Computed values

## Ge5P6Pb in #8
r2SCAN+D3(BJ) results
remark: without LO-TO splitting
highest Γ-point phonon frequency: 382 1/cm